- AlTc (space group P4/nmm): r²SCAN calculated band gap 0.0 eV